Simulation summary

Ba2ZrS2Te2 (space group I4/mmm) was studied in PET-OMat-S (machine-learned potential), where its softest optical mode frequency at q = 0 (negative if unstable) equals 47.40 cm⁻¹.